Q: What does r2SCAN meta-GGA give for pyrochlore Sm₂Sn₂O₇?
A: The ρ_calc is 7.41 g/cc and the decomposition energy ΔEd (compound minus competing phases) is -110 meV per atom.